Calculated properties

- MgSiO3 in the amorphous state, one triplet O2 molecule, static geometry at the minimum-energy site of one simulation cell, centre 2.44 Å from the closest atom of the guest-free glass, closest contact O···Mg = 2.62 Å: r2SCAN+rVV10 (remark: a learned potential made the glass; bonds of the glass change; the search can miss sites where the gas takes an electron or reacts) atoms-in-molecules (AIM) net molecular charge -0.09 e, fraction of the free-molecule spin retained on the molecule 0.97, molecular bond distance d_mol 1.226 Å, greatest distance moved by any atom of the glass 0.43 Å, ΔE_strain of the amorphous host 0.11 eV
- transition state of the gas-phase reaction RuCp2 + Si(OCH3)(OSiH3)3 → Ru(CH3O)Cp + Si(OSiH3)3(cyclo[CHCHCHCHCH]), singlet path, step 2 of 2; second reactant: a molecular model of a methoxy group; surface modeled: silica: ωB97X-D3(BJ) (remark: another of the model's groups binds in the highest saddle, which may lie too low) r_Ru–C (bond cleaved in the reaction) 2.42 Å, bond order (Mayer) of the Ru–C bond broken on going from reactants to products 0.30, r_Si–O (bond cleaved in the reaction) 1.82 Å, bond order (Mayer) of the Si–O bond broken on going from reactants to products 0.76, Ru–O distance (bond formed in the reaction) 2.12 Å, MBO of the Ru–O bond that forms in the reaction 0.33
- chlorine-passivated Si0.5Ge0.5(100)-2×1 surface (one Cl on each dimer atom), O atom (bonded to Ru, and to Si of the surface; one of 2 alike) of intact adsorbed RuO4, adsorbed at an areal density of 0.82/nm²: HSE06 ΔSCF on r2SCAN+rVV10 geometries (remark: not checked against measurements; one random arrangement of the alloy; at best metastable, as a reacted form is lower; a bond of the surface opens; less sure, as electrons probably drifted into a level that the hole pulls down) O 1s core-level shift (CLS) from the line of O bound to Ru in gas-phase RuO4 -2.77 eV
- ordered Mg0.5Zn0.5O in Pmc21, platinum interstitial, ordered alloy: DD-RSH-CAM (remark: a lower state may be missing; spin-orbit coupling matters here, and is left out; less sure for a partly filled d or f shell; the host's gap may be too wide; this method missed its lab check) (2+/+) level relative to the valence band maximum 2.75 eV, (2+/+) level's depth below the conduction band minimum 2.98 eV, (+/0) level relative to the valence band maximum 3.22 eV, (+/0) level's depth below the conduction band minimum 2.51 eV
- Mo in Im-3m, freestanding 1.18-nm-thick (111)-oriented thin film, thickness: 13 atomic layers, adsorbate: N (ordered, top side only), coverage: 5.8 atoms/nm²: RPBE on rescaled r2SCAN geometries (remark: this method missed its lab check on elements' work functions) work function Φ averaged over both faces 3.85 eV
- clean W(110) surface, band of the symmetric W-O stretch of O bonded to Mo and two W (mixed with the Mo-O stretch of O bonded to Mo and two W; one mode per cell) at the reacting site after the step MoO2Cl2 → MoO2Cl* + Cl*, simulation cell of 1.1 nm²: PBEsol (remark: such values missed their lab check in r2SCAN+rVV10; the product may have lower forms) harmonic vibrational wavenumber ν̃ 444 cm-1
- Si(111), with one OH on each top Si atom, ordered monolayer of the silanetriol C12H28O3Si (O-H* + R-Si(OH)3 → O-Si(OH)2R* + H2O, R = dodecyl), Γ = 3.13 molecules nm⁻², 2/cell: optB88-vdW on rev-vdW-DF2 geometries (remark: not checked against measurements; the silanes aren't cross-linked) ΔE_rxn per molecule (vs uncoated surface + gas, negative if favourable) -2.35 eV
- a-ZrO2 on a-Al2O3, O atom (bonded to 4 Zr at 2.07 to 2.78 Å; 3.1 Å from the defect's centre; 5.9 Å into the amorphous ZrO2 from the other interface) at an O vacancy (charge +2; 5.7 Å into the amorphous ZrO2 from the interface) in a stack: PBEsol ΔSCF on HSE06 geometries (remark: atoms' shifts narrowly missed their lab check; one small model of the interface; includes a wider rearrangement of the stack) O 1s core-level shift relative to the same atom in the defect-free structure 0.70 eV, initial-state contribution to the O 1s core-level shift relative to the same atom without the defect 0.64 eV, final-state (screening) contribution to the O 1s binding energy shift relative to the same atom in the defect-free structure 0.06 eV
- a-InGaZnO (In:Ga:Zn = 1:4:1), Zn atom (neighbours O at 1.90, 2.05, 2.07 and 2.39 Å; H at 1.64 Å; nearest metal Ga at 2.79 Å; 1.64 Å from the defect) at an O vacancy holding one H (charge -1; as H on metal; the missing O was bonded to 3 Ga and 1 Zn; nearest metals Ga at 1.5 Å, Ga at 1.8 Å, Zn at 2.2 Å, Ga at 2.4 Å and Zn at 3.4 Å): r2SCAN ΔSCF (remark: not checked against measurements; a learned potential made the glass; it may ionize in a larger cell; metals trap two of the electrons, and in HSE06 such forms are almost never as stable as charge +1; without the cell's charged background, about 0.2 eV higher per unit of positive charge) Zn 2p core-level binding energy shift relative to the Zn average in the defect-free film -0.11 eV
- the reaction Ru(C6H6)(chd)* → Ru(cyclo[CCHCHCHCHCH])(chd)* + H* on Al-terminated RuAl(100) precovered with 6.2 CH3 per nm², 1.61 nm² cell, chd: 1,3-cyclohexadiene: harmonic transition-state theory on r2SCAN+rVV10//rev-vdW-DF2 (remark: the same calculation in rev-vdW-DF2 missed its lab check on clean surfaces' barriers; the barrier may be too high, as the path starts above the reactants' lowest state; may be too fast, as any rise to the separated fragments isn't counted) 200 °C forward rate constant, log10(k/s⁻¹) -9.5, 300 °C forward rate constant, log10(k/s⁻¹) -5.7, 400 °C forward rate constant, log10(k/s⁻¹) -3.0, log10(reaction probability per collision from the gas) at 300 °C, site blocking by the layer ignored -16.1
- hydroxylated α-Al2O3(0001) surface with 15.3 bridging OH groups per nm², band of the bend of OH bonded to two Al (the highest in wavenumber of 4 such; one mode per cell) at the reacting site before the step Ru(chd)(CO)3 → Ru(chd)(CO)2* + CO (chd = 1,3-cyclohexadiene), simulation cell of 1.4 nm²: r2SCAN+rVV10 (remark: such values missed their lab check in r2SCAN+rVV10) harmonic vibrational wavenumber ν̃ 969 cm-1, harmonic frequency of the deuterated isotopologue (D replacing H) 727 cm-1
- the gas-phase abstraction Si(CH3)4 + NH2 → Si(CH2)(CH3)3 + NH3: ωB97M-V//ωB97X-D3(BJ) quantum tunnelling correction factor at 100 °C from the Eckart model for the highest transition state 9.2, quantum tunnelling correction factor at 200 °C from the Eckart model for the highest transition state 3.8, quantum tunnelling correction factor at 300 °C from the Eckart model for the highest transition state 2.5, quantum tunnelling correction factor at 400 °C from the Eckart model for the highest transition state 1.9
- amorphous ternary oxide containing indium and gallium in a mole ratio of 3 to 1, O atom (bonded to 3 In; 3.00 Å from the defect) at an O vacancy with one H 2.3 Å away (charge -1; as H on metal; the missing O was bonded to 3 In; the metals nearest to the vacant site are In at 1.3 Å, In at 2.0 Å, In at 2.5 Å, In at 3.7 Å and In at 3.8 Å): r²SCAN (remark: such values missed their lab check; a learned potential made the glass; the structure isn't a minimum in HSE06; it may ionize in a larger cell; metals trap two of the electrons, and in HSE06 such forms are almost never as stable as charge +1) electric quadrupole coupling constant C_Q of the O-17 nucleus 5.67 MHz, quadrupolar asymmetry 0.05
- amorphous ternary oxide containing gallium and zinc in a mole ratio of 1 to 2, O atom (bonded to 1 Ga and 3 Zn; 3.86 Å from the defect) at an O vacancy (charge 0; the missing O was bonded to 1 Ga and 3 Zn; nearest metals Zn at 1.4 Å, Zn at 1.8 Å, Zn at 1.8 Å, Ga at 3.2 Å and Zn at 3.2 Å): r²SCAN (remark: not checked against measurements; a learned potential made the glass; includes a lasting rearrangement of the glass; with the core hole its sign may differ) initial-state chemical shift of the O 1s binding energy from its mean in the defect-free film 0.02 eV, O 1s binding energy shift without final-state effects, relative to the same atom in the absence of the defect 0.38 eV
- reaction Ir(cod)(Cp)* → Ir(Cp)* + cod* on Ir(211) precovered with 1.6 (Cp) per nm², 1.82 nm² cell, cod: 1,5-cyclooctadiene: RPBE//rev-vdW-DF2 (remark: the barrier may be far too high, as the path may not begin at the reactant's lowest pose; the path may rise further; any barrier to entering the layer is left out; only an estimate, as no saddle converged) transition-state energy referenced to the vapor-phase reactant 2.08 eV
- Nb2N in P-31m, Os on Nb's site, rich limits set by the pure elements or spontaneous vacancies, ignoring other compounds: PBEsol on r2SCAN geometries (remark: not checked against measurements) Os impurity formation energy in the Nb-rich limit, referenced to bulk Os 2.64 eV, Os impurity formation energy in the N-rich limit, referenced to bulk Os 1.03 eV
- monoclinic ZrO2, molybdenum on the zirconium site, charge 0, spin 1, about C1 symmetry, nucleus: O with 3 Zr at 2.17 to 2.27 Å, 1 Mo at 2.20 Å and 1 O at 2.50 Å, 2.2 Å from the atom with the most spin: r2SCAN on HSE06 geometries (remark: in a test radical the isotropic part was over 25% off the all-electron value) ¹⁷O A_iso -0.56 MHz, anisotropic part b of the ¹⁷O hyperfine interaction (A∥ = a_iso + 2b) 1.88 MHz
- 4H-SiC, ruthenium on the silicon site, 4H polytype, charge -1, spin 1/2, on the hexagonal site of Si, about Cs symmetry, nucleus: Si with 4 C at 1.85 to 1.90 Å, 3.09 Å from the atom with the most spin, mean of 2 alike: HSE06 (remark: the isotropic part lacks core polarization) ²⁹Si principal hyperfine coupling constant (smallest in magnitude) -16.6 MHz, ²⁹Si A-tensor principal component of second-largest magnitude -17.5 MHz, silicon-29 hyperfine interaction along the principal axis of strongest coupling -21.1 MHz
- hexagonal La2O3 in P-3m1, Si on La's site next to a vacancy of O, charge +1, on the O site with 4 La at 2.37 to 2.45 Å, atom: Si with 3 O at 1.71 to 1.74 Å, part of the defect: r2SCAN ΔSCF (remark: such values missed their lab check; the frozen core may make Si's shifts 10 to 20% too large) Si 2p XPS chemical shift vs. Si on the La site (q = +1) -1.25 eV, Si 2p BE shift due to initial-state effects, relative to the Si-on-La defect at q = +1 -0.50 eV, Si 2p XPS shift due to final-state effects (referenced to silicon substituting for lanthanum in the +1 charge state) -0.75 eV
- V at the coincidence interface of Cu(111) with Ru(0001), substituting for Cu 3.2 Å from the interface plane, one solute atom per 0.72 nm², matched at 13:12 surface cells, rotated by 16.1°, Ru strained by -2.7% and -2.7%: r²SCAN (remark: not checked against measurements; an idealized interface, with no sites tried inside the Ru) E_seg relative to a substitutional site in bulk Cu (negative if bound) -0.10 eV
- third stable intermediate on the aqueous HF2⁻ pathway for Si-N bond breaking in SiF3-NHSiF3 as a cluster model of silicon nitride, 3 further explicit waters, etchant at 1 mol/L, associative path; at this point: adduct: B3LYP-D4/C-PCM r(Si–N_leaving) 1.803 Å, length of the new Si-O bond 1.954 Å, ∠(new bond, bond to LG) 88 degrees
- reaction Rh(cod)(Cp)* + H* → Rh(cod)* + CpH* on Rh(100), cod: 1,5-cyclooctadiene: rev-vdW-DF2 (remark: this method puts whole depositions too far uphill) reaction energy with each species adsorbed separately -1.80 eV
- antiparallel bilayer of CdI2-type ZnBr2 on ZrS2 midway between AbC AcB and AbC BaC stacking, stacking sequence read from the bottom up, capital letters denote anions, lattice-matched by strain: HSE06-D3(BJ) on r2SCAN+rVV10 geometries (remark: not checked against measurements) electrostatic potential difference (vacuum above minus vacuum below) 60.3 mV
- bare Al(111) surface, ordered monolayer of the amine C4H11N (R-NH2 → RNH2*, R = butyl), Γ = 3.63 molecules nm⁻², 1/cell: rev-vdW-DF2 no. of gauche bonds in tails 0 per cell, average number of bonds anchoring the adsorbate to the surface 1 per molecule, N(molecule)–Al(surface) bond length 2.14 Å
- amorphous ternary oxide containing gallium and zinc in a mole ratio of 1 to 1, O atom (neighbours Ga at 1.94 Å (which has 4 O), Zn at 2.05 Å (4 O), Zn at 2.09 Å (5 O), Zn at 2.10 Å (5 O)), defect-free, melt-quenched sample 1, broadened by 1 eV, energy scale aligned to the experimental peak of ZnO: LAK with a full core hole on r2SCAN geometries (remark: such values missed their lab check; a learned potential made the glass) O K-edge absorption onset at a cross section of 0.25 Mb 531.63 eV, absorption-weighted mean photon energy ⟨E⟩ at the O K edge from 528 to 548 eV 538.39 eV, O K-edge XANES peak energy (peak 1 of 4) 532.7 eV, absorption peak position E_peak at the O K edge (peak 2 of 4) 536.8 eV, energy position of peak 3 of 4 in the O K-edge absorption spectrum 540.1 eV, position of the 4th of 4 absorption peaks at the O K edge 542.8 eV
- sphalerite-structure ZnS:Cd (33.3 at.% of cations), fully relaxed Zn32Cd16S48 supercell, one special quasi-random structure: LDA (remark: not checked against measurements) relative energy (wurtzite phase = 0) -6.6 meV per formula unit
- ordered Hf0.5Zr0.5O2 in Pc, complex formed by tungsten on the hafnium site and an oxygen self-interstitial, polar orthorhombic phase, Hf and Zr in alternate (001) planes, charge +2, at a 3-fold site of O, C1 symmetry, local vibrational mode: the only one, mainly a stretch of O-O: PBEsol at r2SCAN's lattice (remark: its lab check passed, but had no case like this) ω_harm 926 cm-1
- a-InGaZnO (In:Ga:Zn = 3:1:2), O atom (bonded to 1 In, 1 Ga and 1 Zn; 2.86 Å from the defect) at an O vacancy holding one H (charge -1; as H on metal; the missing O was bonded to 1 In and 3 Zn; nearest metals Zn at 1.7 Å, Zn at 1.9 Å, In at 2.0 Å, Zn at 2.1 Å and Zn at 3.3 Å): r²SCAN (remark: such values missed their lab check; a learned potential made the glass; it may ionize in a larger cell; metals trap two of the electrons, and in HSE06 such forms are almost never as stable as charge +1) electric quadrupole coupling constant C_Q of the O-17 nucleus 5.55 MHz, quadrupolar asymmetry 0.48
- amorphous ternary oxide containing indium and gallium in a mole ratio of 1 to 5, Ga atom (bonded to 4 O; 3.36 Å from the defect) at an O vacancy (charge 0; the missing O was bonded to 3 Ga; nearest metals Ga at 1.4 Å, Ga at 1.6 Å, Ga at 2.8 Å, Ga at 3.2 Å and Ga at 3.4 Å): LAK on r2SCAN geometries (remark: such values missed their lab check; a learned potential made the glass) ⁷¹Ga C_Q -14.2 MHz
- Al(N(CH3)2)F on the Al-terminated NiAl(100) surface: rev-vdW-DF2 (remark: this method missed its lab check) energy of formation from Al(s), CH4(g), NH3(g), HF(g) and H2(g) -1.87 eV
- cubic GaSb, iridium on the gallium site: DD-RSH-CAM d_min(Ir–Sb), q = +1 2.53 Å, displacement of Ir from the lattice site in charge state +1 0.00 Å, d_min(Ir–Sb), q = 0 2.50 Å, displacement of Ir from the lattice site in charge state 0 0.23 Å, d_min(Ir–Sb), q = -1 2.51 Å, displacement of Ir from the lattice site in charge state -1 0.19 Å
- GaAlSb2 in P-4m2, S on Sb's site, an ordered alloy, with the pure elements as reservoirs: r2SCAN+rVV10 with HSE06 band edges (remark: not checked against measurements) defect formation energy E^f for a mid-gap Fermi level -0.45 eV, most stable charge state with the Fermi level at midgap 1 e